Simulation summary

PBEsol, with the gap widened to HSE06's run on NaSmSe₂ [R3̄m] (remark: 4f levels left out) finished: electronic dielectric constant with a scissor shift to the HSE06 band gap = 5.7, static dielectric constant with the band gap corrected to the HSE06 value = 16.6
PBEsol, with the gap widened to HSE06's run on MgZn₅O₆ [Cm], carriers: electrons finished: electronic dielectric constant with a scissor shift to the HSE06 band gap = 3.8, static dielectric constant with the band gap corrected to the HSE06 value = 8.4
PBEsol, with the gap widened to HSE06's run on LiCoS₂ [P3̄m1], carriers: holes finished: electronic dielectric constant with a scissor shift to the HSE06 band gap = 11.0, static dielectric constant with the band gap corrected to the HSE06 value = 15.3
PBEsol, with the gap widened to HSE06's run on BaCN2 [I4/mcm], carriers: electrons finished: electronic dielectric constant with a scissor shift to the HSE06 band gap = 3.6, static dielectric constant with the band gap corrected to the HSE06 value = 14.0
PBEsol, with the gap widened to HSE06's run on Ag₂ZnTeI₂ [P3m1], carriers: electrons finished: electronic dielectric constant with a scissor shift to the HSE06 band gap = 6.0, static dielectric constant with the band gap corrected to the HSE06 value = 8.5
PBEsol, with the gap widened to HSE06's run on KLiTe [P4/nmm], carriers: holes finished: electronic dielectric constant with a scissor shift to the HSE06 band gap = 4.1, static dielectric constant with the band gap corrected to the HSE06 value = 8.2
PBEsol, with the gap widened to HSE06's run on ZnSe finished: electronic dielectric constant with a scissor shift to the HSE06 band gap = 6.2, static dielectric constant with the band gap corrected to the HSE06 value = 9.3
PBEsol, with the gap widened to HSE06's run on NaLiTe [P4/nmm], carriers: electrons finished: electronic dielectric constant with a scissor shift to the HSE06 band gap = 4.7, static dielectric constant with the band gap corrected to the HSE06 value = 9.9
PBEsol, with the gap widened to HSE06's run on LaHSe [P6̄m2], carriers: holes finished: electronic dielectric constant with a scissor shift to the HSE06 band gap = 7.1, static dielectric constant with the band gap corrected to the HSE06 value = 13.2
PBEsol, with the gap widened to HSE06's run on CuBS2 [I-42d], carriers: electrons finished: electronic dielectric constant with a scissor shift to the HSE06 band gap = 7.3, static dielectric constant with the band gap corrected to the HSE06 value = 8.5
PBEsol, with the gap widened to HSE06's run on chalcopyrite LiGaTe2 [I-42d], carriers: holes finished: electronic dielectric constant with a scissor shift to the HSE06 band gap = 6.6, static dielectric constant with the band gap corrected to the HSE06 value = 9.1
PBEsol, with the gap widened to HSE06's run on LiMg₂AlTe₄ [I4̄], carriers: holes finished: electronic dielectric constant with a scissor shift to the HSE06 band gap = 5.3, static dielectric constant with the band gap corrected to the HSE06 value = 7.6
PBEsol, with the gap widened to HSE06's run on chalcopyrite LiAlTe₂, carriers: holes finished: electronic dielectric constant with a scissor shift to the HSE06 band gap = 5.6, static dielectric constant with the band gap corrected to the HSE06 value = 7.7
PBEsol, with the gap widened to HSE06's run on BN [F-43m], carriers: holes finished: electronic dielectric constant with a scissor shift to the HSE06 band gap = 4.2, static dielectric constant with the band gap corrected to the HSE06 value = 6.5
PBEsol, with the gap widened to HSE06's run on Na2PtH4 [I4/mmm] finished: electronic dielectric constant with a scissor shift to the HSE06 band gap = 3.2, static dielectric constant with the band gap corrected to the HSE06 value = 6.5